Computed values

crystal, space group, case, theory, remark, result
a-In-Ga-O (cation ratio In:Ga = 1:5), -, "Ga atom (bonded to 4 O at 1.82 to 1.84 Å), defect-free, quenched sample 6", r2SCAN with semicore states, such values missed their lab check; a learned potential made the glass, gallium-71 quadrupolar coupling C_Q -11.4 MHz
zero-bias MIM junction of FE Hf₀.₅Zr₀.₅O₂(001) (Pca2_1) with Mo(110) on both sides, -, "8 cation planes thick, ordered alloy, bcc Mo strained to fit the film, abrupt single-domain model, polarization counted from cubic fluorite, with Mo in place of all the outermost cations and 1 O added for each outermost cation at its top interface, polarized toward the top interface", RPBE on r2SCAN+rVV10 geometries, not checked against measurements, change in electron barrier height at the top interface relative to the stoichiometric interface 0.78 eV
gaseous EtSH, -, name: ethanethiol, binary-encounter-Bethe (BEB) theory on G0W0 levels//ωB97X-D3(BJ), this method missed its lab check, peak total electron-impact ionisation cross-section 10.3 Å²
bare monoclinic ZrO2(-111), -, "I atom (in I3Ti; bonded to Ti, and to Zr of the surface) of reacted TiI4 (split into I3Ti (on O and Zr) and I (on Zr)), coverage 0.75 per nm²", HSE06 ΔSCF on r2SCAN+rVV10 geometries, "its lab check passed, but had no case like this; other products may be lower", "EB(I 3d5/2) (adsorbate-free surface E_vac = 0, calibrated to one experimental line) 624.65 eV"
Ti interstitial in a-Ru₄₆W₂₈N₂₆, -, "relaxed from the largest voids, mean over sites", DFT (r2SCAN), not checked against measurements; a learned potential made the glass; the glass settled further at some sites, E_sol vs. bulk Ti -1.76 eV
pristine W(110) slab, -, "band of the C-H stretch of CH bonded to two C and W (mixed with the C-H stretch of CH bonded to two C and two W; the 3rd highest in wavenumber of 3 such; one mode per cell) at the reacting site after the step aniline → NHPh* + H* (aniline dissociates at a bond to H), 1.1 nm² cell", r2SCAN+rVV10, the product may have lower forms, mean length of the bonds involved in the stretch 1.095 Å; Cartesian spring constant between the bonded atoms along the internuclear axis 29.8 eV/Å²; weight of the assigned motion in the band 55 %
α-cristobalite SiO₂(101) at a surface fluorine coverage of 4.9 nm⁻², -, "surface Si atom (bonded to 3 O and F, and to N of the adsorbate; 1.1 Å below the adsorbate-free surface's top heavy atom) beside intact adsorbed Hf(NEtMe)4, coverage 0.61 per nm²", HSE06 ΔSCF on r2SCAN+rVV10 geometries, "its lab check passed, but had no case like this", "EB(Si 2p3/2) (adsorbate-free surface E_vac = 0, calibrated to one experimental line) 109.42 eV; Si 2p3/2 binding energy shift relative to the substrate peak -0.42 eV"
ordered In₀.₂₅Al₀.₇₅P, P-43m, "iron on the indium site, an ordered alloy", r2SCAN with HSE06 band edges, this method missed its lab check, maximum stable charge state 0.00 e; lowest stable charge state q -1 e
amorphous In-Ga oxide (In:Ga = 1:1), -, "O atom (bonded to 1 In and 2 Ga at 1.83 to 2.16 Å) (the lower in coupling of 2 such), defect-free, quenched sample 6", r2SCAN with semicore states, such values missed their lab check; a learned potential made the glass, ¹⁷O quadrupolar coupling constant C_Q 5.21 MHz
HCOOH(ads) → CHOH(ads) + O(ads) on Ir(111) at a CH₂CHCH₂ precoverage of 2.9 nm⁻², -, 1.03 nm² cell, harmonic transition-state theory on rev-vdW-DF2, this method missed its lab check on clean surfaces' barriers, "log10(kf/s⁻¹) at 200 °C 2.0; log10(kf/s⁻¹) at 300 °C 3.7; log10(kf/s⁻¹) at 400 °C 4.9; lg(k_rev/s⁻¹) at 300 °C, site-normalised, unit coverages 6.0"
an extra Hf atom in amorphous Ta50N32O18, -, "relaxed from the largest voids, mean over sites", PBEsol on r2SCAN geometries, the same calculation in r2SCAN missed its lab check; a learned potential made the glass; some hops don't start from their lowest state; single hops understate the barrier to diffusion, "lowest single-hop migration barrier 1.12 eV; E_sol(TS) of the lowest-barrier hop, ref. bulk Hf -0.35 eV"
α-aluminum oxide, -, "chlorine on the oxygen site neighboring germanium on the aluminum site, charge -2, atom: Ge with 3 O at 2.05 to 2.11 Å, 1 Al at 2.46 Å and 1 Cl at 2.65 Å, part of the defect", HSE06 ΔSCF on r2SCAN geometries, such values missed their lab check, ΔEB(Ge 2p) relative to Ge_Al (q = +1) -5.95 eV